the oxidation of the Si-Si bond in the silicon cluster model SiH2(SiH3)-SiH3 by H2O2 in aqueous solution (no further explicit waters, etchant at 1 mol/L, one-step oxidation) was studied in DLPNO-CCSD(T)/CBS//B3LYP-D4 plus ωB97M-V/SMD solvation (remark: this method missed its lab check; the change with temperature is unreliable; another saddle is lower in this method), where its log10 of the pseudo-first-order Eyring rate constant per bond in s⁻¹ at 80 °C and 1 mol/L etchant equals -13.1.
Within DLPNO-CCSD(T)/CBS//B3LYP-D4 plus ωB97M-V/SMD solvation, the scission by aqueous OH⁻ of the Zr–N bond in a ZrF3-NH2 cluster modeling the oxidized surface of zirconium nitride (3 further explicit waters, etchant at 1 mol/L, hydrolysis) (remark: this method missed its lab check; the change with temperature is unreliable; the metal has fewer neighbors than in many solids, so may react far more easily than its film; the metal may hold too few waters; ωB97M-V's barriers on metals are below measured ones) is found to have a log10 of the pseudo-first-order Eyring rate constant per bond in s⁻¹ at 80 °C and 1 mol/L etchant of 5.2.
the aqueous cleavage of the Si-O bond of Si(CH2CH2CF3)(OH)2-OSiH3 (a cluster model of a low-k film or a silane's monolayer) by OH⁻ (3 further explicit waters, etchant at 1 mol/L, associative path) was studied in LC-ωPBE-D3(BJ)/SMD//B3LYP-D4 (remark: this method missed its lab check; the change with temperature is unreliable), where its log10 of the pseudo-first-order Eyring rate constant per bond in s⁻¹ at 80 °C and 1 mol/L etchant equals 3.1.
Within r²SCAN-D4/SMD//B3LYP-D4, H3O⁺-assisted acid hydrolysis of the Ge-Ge σ bond in Ge(GeH3)2(OH)-GeH3 in water (cluster model of germanium) (3 further explicit waters, etchant at 1 mol/L, direct path with no adduct) (remark: this method missed its lab check; the change with temperature is unreliable; probably too high, as the hydronium must stay beside the bond; ωB97M-V's barriers for Ge and SiGe are far above those from measured etch rates) is found to have a log10 of the pseudo-first-order Eyring rate constant per bond in s⁻¹ at 80 °C and 1 mol/L etchant of -12.8 and a log10 of the pseudo-first-order Eyring rate constant per bond in s⁻¹ at 160 °C and 1 mol/L etchant of -9.9.